According to r²SCAN, an isolated 1.19 nm thick (101) slab of molybdenum disilicide [I4/mmm] (12 atomic layers thick, terminated on each side by Si 0.99 Å above the next Mo plane before relaxation, current in the [1$\bar{1}$$\bar{1}$] direction at 300 K) (remark: not checked against measurements) has a ballistic Landauer conductance per unit width at μ − E$_{F}$ = -0.2 eV of 6.34 G₀/nm, a ballistic Landauer conductance per unit width at μ − E$_{F}$ = -0.1 eV of 6.64 G₀/nm, a ballistic Landauer conductance per unit width at μ − E$_{F}$ = +0.1 eV of 5.76 G₀/nm and a ballistic Landauer conductance per unit width at μ − E$_{F}$ = +0.2 eV of 5.00 G₀/nm.

According to PBE0-D3(BJ)//ωB97X-D3(BJ), the gas-phase ion-pair formation e⁻ + Ge(OEt)2 → Ge(OEt)⁺ + OEt⁻ + e⁻ (remark: not checked against measurements) has a minimum energy thermochemically required for the reaction at 0 K of 8.70 eV.

At the transition-state theory on RPBE with r2SCAN+rVV10's prefactor level, Ir/Ir(111), single adatom at an A-type step (remark: the same calculation in r2SCAN+rVV10 missed its lab check on barriers) shows a per-path rate constant for hopping along the foot of the step at 25 °C of 2.5e-07 s⁻¹, a per-path rate constant for hopping along the foot of the step at 100 °C of 0.0018 s⁻¹, a per-path rate constant for hopping along the foot of the step at 250 °C of 46 s⁻¹ and a per-path rate constant for hopping along the foot of the step at 400 °C of 13000 s⁻¹.

According to optB88-vdW//rev-vdW-DF2, cyclo[CH(CH$_{2}$CH$_{3}$)CH$_{2}$CH$_{2}$CH$_{2}$CH$_{2}$]* → cyclo[C(CH$_{2}$CH$_{3}$)CH$_{2}$CH$_{2}$CH$_{2}$CH$_{2}$]* + H* on Ru(10$\bar{1}$1) (remark: the same calculation in rev-vdW-DF2 missed its lab check) has an activation barrier relative to the adsorbed reactant of 0.76 eV and a saddle-point energy with respect to the gaseous reactant of -0.28 eV.

At the r2SCAN+rVV10 level, MgO:Be (rock salt, 2 Be_Mg in 16 f.u.) (single SQS, zero stress, space group Cm, pseudocubic a ≤ b ≤ c) (remark: not checked against measurements; includes local shifts around the defects) shows an average Mg polar off-centering along a of 0.026 Å, a mean polar displacement Δ_Mg along b of 0.026 Å, an average Mg polar off-centering along c of 0.011 Å and a formal-charge ionic polarization of 19.7 μC/cm2.

According to HISS, interstitial H in non-crystalline In-Ga oxide of metal ratio In:Ga = 1:5 (N = 180 atoms, sample 8, E$_{F}$ − E$_{CBM}$ = 0, with respect to ½H$_{2}$) (remark: a learned potential made the glass; the activation energy is too high, to judge by measurements) has an E$_{f}$ + E$_{m}$ (lowest formation energy, long-range migration barrier), q = +1 of 1.21 eV.

At the r2SCAN + Boltzmann transport with a constant mean free path level, CuZr$_{2}$S$_{4}$ [Fd$\bar{3}$m] (DFT-r2SCAN optimised crystal structure) (remark: this method missed its lab check) shows a Hall carrier density at 295 K from the absolute value of the average Hall coefficient of 0.763 ×10²² cm⁻³ and a Hall mobility per nm of mean free path at 295 K of 3.71 cm² V⁻¹ s⁻¹.

According to transition-state theory on rev-vdW-DF2//r2SCAN+rVV10, the reaction N-H* + MoO2Cl2 → N-MoO2Cl* + HCl at a full inhibitor layer of acetic acid (bound by AcOH + NH2* → C2H3O2* + NH3; 4.3 per nm²) on amorphous Si3N4 with 4.3 NH2 and 4.3 NH per nm² (1.16 nm² cell, gas at 10 Pa) (remark: not checked against measurements; its edge-sharing tetrahedra may be unusually reactive; one patch of a glass that a learned potential made; the slab has a lower form; with estimated vibrations) has a log10(r$_{net}$ / s⁻¹) per site at 250 °C, competing reactions neglected of -6.2, a log10(r$_{net}$ / s⁻¹) per site at 400 °C, competing reactions neglected of -4.8 and a log10(r$_{net}$ / s⁻¹) per site at 550 °C, competing reactions neglected of -4.0.

At the PBE0-D3(BJ)//ωB97X-D3(BJ) level, the gas-phase dissociation InCl2(PH3) → InCl2 + PH3 (remark: not checked against measurements) shows a bond dissociation energy at 0 K of 0.48 eV.

At the rev-vdW-DF2 level, the reaction cyclo[C(CH2CH3)CH2CH2CH2CH2]* → cyclo[C(CH2CH3)CH2CH2CH2CH]* + H* on Al/Ni-terminated NiAl(110) (remark: this method missed its lab check) shows an activation barrier relative to the adsorbed reactant of 0.28 eV.

At the HISS level, S on O's site in bixbyite In2O3 [Ia-3] (net spin 1 μB at charge +1 and 0 μB at charge 0) (remark: one charge is never the lowest (negative U); such barriers missed their lab check, and real ones can be far lower) shows a classical electron-capture energy barrier from the crossing of the configuration-coordinate curves, initial charge +1 of 0.05 eV and an E$_{b}$ (Marcus), electron capture, q = +1 of 0.16 eV.

According to GGA-PBEsol, perovskite SrTiO$_{3}$ with 2 Nd substituting for Sr and 1 Sr vacancy per 4 formula units (lowest-energy config. found, stress = 0, SG Cm, pseudocubic a ≤ b ≤ c) (remark: the same calculation in PBEsol on the r2SCAN+rVV10 structure missed its lab check) has an ion-clamped dielectric constant in the a direction of 6.35, an ε^∞_bb of 6.30 and a high-frequency relative permittivity parallel to the c axis of 6.28.

At the LAK + Boltzmann transport with a constant mean free path level, Ba$_{3}$Al$_{5}$ [P6$_{3}$/mmc] (DFT-r2SCAN optimised crystal structure) (remark: the same calculation in r2SCAN missed its lab check; the mean Hall coefficient's sign depends on the scattering that is assumed) shows an ordinary R$_{H}$ at 295 K (H ∥ a, low-field limit, negative if electron-like) of 5.94 ×10⁻¹⁰ m³/C, a normal Hall coefficient at 295 K in a weak magnetic field parallel to c (negative for n-type conduction) of 1.32 ×10⁻¹⁰ m³/C and a directional mean of the ordinary Hall coefficient for ω$_{cτ}$ ≪ 1 at 295 K (R$_{H}$ < 0 for electrons) of 4.40 ×10⁻¹⁰ m³/C.

At the harmonic transition-state theory on rev-vdW-DF2 level, the surface reaction PH_ads → H_ads + P_ads on the Si termination of PtSi(011) (cell parameters b < a < c) (remark: this method missed its lab check on barriers) shows a base-10 logarithm of the forward reaction rate constant in s⁻¹ at 200 °C of 7.4, a base-10 logarithm of the forward reaction rate constant in s⁻¹ at 300 °C of 8.3, a base-10 logarithm of the forward reaction rate constant in s⁻¹ at 400 °C of 9.0 and a log10 k$_{b}$ (s⁻¹ per site, unit coverages) at 300 °C of 6.2.

According to RPBE on rescaled rev-vdW-DF2 geometries, Ge substituting for one Si atom at a depth of 4.5 Å in Si-terminated CoSi$_{2}$(111) (remark: the same calculation in rev-vdW-DF2 missed its lab check on pure metals; the thin clean slab is slightly more stable with its upper planes slid) has a formation energy of substitutional Ge on the Si site (referenced to the elemental solids) of 0.74 eV and a segregation energy ΔE$_{seg}$ referenced to a like site 6.1 Å beneath the surface (negative values favour this site) of 0.00 eV.

According to HSE06 + transition-state theory with r2SCAN prefactors, oxygen vacancy (V_O) in amorphous indium gallium zinc oxide with In:Ga:Zn = 2:1:2 (number of atoms: 161, sample index: 1) (remark: a learned potential made the glass; not checked against measurements; corrected for the glass's own relaxation) has an activation energy for defect diffusion (charge +2, 100–400 °C) of 1.20 eV and a lg(D$_{0}$ / cm² s⁻¹), charge state +2, Arrhenius fit over 100–400 °C of -2.4.